First-principles data

* sodium strontium iron nitride NaSr₂Fe₂N₃ (C2/c, #15), uniaxial strain ε = -4.5% along [100]: mTASK maximum local spin moment 2.972 μB